DFT results

According to B2GP-PLYP-D3(BJ)//ωB97X-D3(BJ), the gas-phase dissociative ionization e⁻ + Sn(SiH3)4 → Sn(SiH3)3 + SiH3⁺ + 2 e⁻ (remark: not checked against measurements) has a thermochemical threshold energy at 0 K of 10.77 eV. At the ωB97M-V/SMD//B3LYP-D4 level, the rupture of the Si–O bond of Si(NH$_{2}$)$_{3}$-OSiH$_{3}$ (a model cluster for silicon oxynitride) by a water molecule with the aid of H$_{3}$PO$_{4}$ in aqueous solution (1 M etchant, 3 more waters treated explicitly, associative channel) (remark: this method missed its lab check; probably overstates the barrier, as another protonated group would leave first) shows a gas-phase electronic part of the Gibbs energy barrier at 25 °C of 215.3 kJ/mol, a continuum solvation part of the Gibbs energy barrier at 25 °C of -110.3 kJ/mol, a zero-point part of the Gibbs energy barrier at 25 °C of -4.7 kJ/mol, a thermal enthalpy part of the Gibbs energy barrier at 25 °C of -1.9 kJ/mol and an entropic (-TΔS) part of the Gibbs energy barrier at 25 °C of 1.8 kJ/mol. At the PBEsol level, the Ru atom at the Σ3 twist boundary on the (110) plane of bcc Mo (area per solute atom of 0.84 nm²) (remark: the same calculation in r2SCAN missed its lab check) shows a segregation energy from a substitutional site in bulk Mo (negative if bound) (most stable site) of -0.40 eV. At the optB88-vdW//r2SCAN+rVV10 level, the reaction iPrOH → OiPr* + H* (by O-H scission, opening one of the surface's Si-O bonds; iPrOH = isopropanol) on OH-terminated amorphous SiO$_{2}$ (4.1 OH nm⁻²) (1.45 nm² periodic slab model) (remark: r2SCAN+rVV10 missed its lab check on barriers; a higher saddle may lie on the way; a lower path may exist; one patch of a glass that a learned potential made; the slab has a lower form) shows an activation barrier (from the adsorbed state) of 1.50 eV and a transition-state energy (relative to the separated reactants) of 0.28 eV. According to r2SCAN + Landauer transport, the (11$\bar{2}$1)[1$\bar{1}$00] symmetrical tilt boundary in hexagonal close-packed ruthenium (remark: this method missed its lab check) has a specific resistance of 0.396 fΩ m², a mean electron reflection probability of 38.3 % and a Landauer conductance per area of 0.9689 ×10¹⁵ S/m². At the HSE06 ΔSCF on r2SCAN+rVV10 geometries level, a C atom (in C10H31N5Ta; bonded to 3 H and N; one of 10 alike) of reacted Ta(NMe2)5 (turned into C10H31N5Ta (with H from the slab, on O)) on amorphous Al$_{2}$O$_{3}$ with a surface OH density of 7.2 nm⁻² (surface concentration Γ = 0.45 nm⁻²) (remark: not checked against measurements; one small patch, and a learned potential made the glass; the surface is metastable, as it has a lower form; other products may be lower) shows a core-level C 1s binding-energy shift (relative to C bonded to 3 H and N in gaseous Ta(NMe2)5) of 0.05 eV. At the B2GP-PLYP-D3(BJ)//ωB97X-D3(BJ) level, OsOF$_{3}$⁻ formation by electron attachment to gas-phase OsOF$_{4}$ with loss of a neutral fluorine atom (remark: not checked against measurements) shows a thermochemical threshold energy at 0 K of 0.26 eV. According to RPBE//r2SCAN+rVV10, the etch step (*Ge)(*GeH)2GeH + H2O(g) → (*GeH)2GeH(OH) + *GeH (H2O breaking the Ge-Ge back bond) on Ge(110), with one H on each top Ge atom (1.36 nm² cell) (remark: not checked against measurements) has an adsorption energy before reaction (negative if bound) of 0.04 eV and a reaction energy (from the separated reactants to the product) of 0.82 eV. At the r2SCAN+rVV10//rev-vdW-DF2 level, CHC(O)O adsorbed on the Ir(211) surface (remark: the same calculation in rev-vdW-DF2 missed its lab check) shows a formation energy (against CH4(g), H2O(g) and H2(g)) of 2.46 eV. At the r2SCAN+rVV10 level, Mo(CO)6 adsorbed on a full inhibitor layer of trimethoxy(propyl)silane (bound by Si(nPr)(OMe)3 → SiC5H13O2* + CH2O* + ½ H2; 2.0 per nm²), less one molecule per cell, on bare (110) face of tungsten (1.48 nm² periodic slab model) (remark: not checked against measurements; the reference layer relaxed to a lower form) shows a molecular adsorption energy (negative if bound) of -0.80 eV. At the PBEsol on rescaled r2SCAN geometries level, a free-standing 1.13 nm thick (110) film of MoSi2 [I4/mmm] (5 atomic layers, with 5.6 F atoms/nm² adsorbed in an ordered layer on the top face, 300 K, current along [1-10]) (remark: not checked against measurements) shows a ballistic conductance per width of 3.99 G₀/nm, a ballistic conductance per cross-sectional area of 0.274 ×10¹⁵ S/m², a ratio to the bulk's ballistic conductance per area of 2.25, a ratio to the bulk's conductivity (at the same constant relaxation time) of 1.43 and a ratio to the clean film's ballistic conductance (along the same crystal direction) of 0.672. According to HISS, a regular In-O bond near the interface of amorphous HfO2 on amorphous InGaZn4O7 (0.7 Å into the amorphous InGaZn4O7 from interface 2, total charge 0, reaction: In-O + H2 → In-H + H-O) (remark: one path at one site in one model; not checked against measurements) has an energy of the initial state relative to the neutral site alone and H2 in the gas of 0.16 eV, an energy of the transition state relative to the neutral site alone and H2 in the gas of 1.72 eV and an energy of the final state relative to the neutral site alone and H2 in the gas of 0.14 eV. At the PBEsol level, cleavage along a (0001) plane decorated with H interstitials in hexagonal Co [P6$_{3}$/mmc] (H coverage of the plane 38.25 atoms nm⁻² or 2 per primitive 1×1 cell, no net cell charge, cleavage through a 1.98 Å interlayer gap) shows a change in the relaxed work of separation per H atom (its segregation energy from the crystal to the new surface, negative if it embrittles) of -0.59 eV and a relative change in the relaxed work of separation (from the pure crystal's) of -71.7 %. At the r2SCAN-D4//ωB97X-D3(BJ) level, the gas-phase ion-pair formation e⁻ + C6HF5 → C6HF4⁺ (SMILES Fc1[c]cc(F)c(F)c1F) + F⁻ + e⁻ (parent molecule: pentafluorobenzene) (remark: not checked against measurements) shows a thermochemical threshold energy at 0 K of 11.14 eV. At the PBE0-D3(BJ)//ωB97X-D3(BJ) level, the gas-phase dissociative electron attachment e⁻ + GeBrI2 → GeI2 + Br⁻ (remark: not checked against measurements) shows a thermochemical threshold energy at 0 K of -1.48 eV. According to ωB97M-V//ωB97X-D3(BJ), the gas-phase ion-pair formation e⁻ + WSCl → WS⁺ + Cl⁻ + e⁻ (remark: not checked against measurements) has a thermochemical threshold energy at 0 K of 8.69 eV. According to scalar-relativistic LDA, the S + K system (two neutral atoms in free space) (lowest state found, E(AB) − E(A) − E(B)) (remark: not checked against measurements) has an interaction energy (0.15 Å apart) of 10675.7 eV, an interaction energy (0.2 Å apart) of 6122.6 eV, an interaction energy (0.25 Å apart) of 3882.5 eV, an interaction energy (0.3 Å apart) of 2681.5 eV, an interaction energy (0.35 Å apart) of 1866.4 eV and an interaction energy (0.4 Å apart) of 1320.5 eV. At the r2SCAN-D4/SMD//B3LYP-D4 with no outer waters level, the aqueous conversion of [Pb(NH3)(H2O)5]²⁺ (distorted pentagonal pyramidal, singlet) to [Pb(NH3)(H2O)4]²⁺ (square pyramidal, singlet) (liquid water as the balancing species) (remark: not checked against measurements) shows a standard Gibbs energy change at 25 °C of -1.7 kJ/mol. According to HSE06, an O atom (bonded to 3 Sn at 2.05 to 2.06 Å; 5.7 Å into the rutile SnO2 from the interface) in a stack of amorphous SiO2 on rutile SnO2(101) (remark: one small model of the interface) has an intrinsic-atomic-orbital (IAO) charge of O (ground state) of -0.88 e. At the r2SCAN level, a freestanding 0.69-nm-thick (111)-oriented thin film of cubic Al [Fm$\bar{3}$m] (3 atomic layers thick, top surface covered by an ordered hydrogen overlayer at 7.3 atoms nm⁻²) (remark: this method missed its lab check on elements' work functions; the adsorbed layer is unstable against desorbing as molecules) shows a work function (mean of the top and bottom faces) of 3.82 eV. According to scalar-relativistic ωB97M-V, an isolated pair of neutral Fe and Tl atoms (lowest electronic state found, head-on collision, by centre-of-mass energy) (remark: not checked against measurements) has a distance of closest approach (at 300 eV) of 0.889 Å, a distance of closest approach (at 1000 eV) of 0.658 Å and a distance of closest approach (at 3000 eV) of 0.4794 Å. According to ωB97X-D3(BJ), gaseous Se(SMe)2⁻ (doublet, anion of: bis(methanethiolato)selenium) has a Hirshfeld charge on the Se atom of -0.25 e, a least positive Hirshfeld charge on one methanethiolato ligand of -0.38 e, a most positive Hirshfeld charge on one methanethiolato ligand of -0.37 e, a Hirshfeld spin population on the Se atom of 0.45, a lowest Hirshfeld spin population on one methanethiolato ligand of 0.27 and a highest Hirshfeld spin population on one methanethiolato ligand of 0.28. At the HSE06 on r2SCAN geometries level, an O atom (bonded to 2 In and 2 Zn; 3.24 Å from the defect) at interstitial H (charge +1; as a hydroxyl; nearest metals Ga at 2.5 Å, Zn at 2.7 Å, Zn at 2.7 Å, In at 2.8 Å and Zn at 2.8 Å) in amorphous InGaZnO4 (cooled at 3 K/ps) (remark: such values missed their lab check; a learned potential made the glass; the sign means little, as η is near 1) shows a quadrupole coupling C_Q of ¹⁷O of 1.46 MHz. According to HISS, oxygen vacancy with incorporated hydrogen near the interface between amorphous HfO$_{2}$ and the amorphous In$_{2}$O$_{3}$ beneath it (0.6 Å from interface 1 on the amorphous In$_{2}$O$_{3}$ side) (remark: one site in one model; one charge is only metastable; the passivant doesn't stay bonded at the defect; includes a wider rearrangement of the stack; the same calculation in HSE06 missed its lab check) has a transition level above valence band of amorphous In2O3 (+3/+2) of 4.31 eV.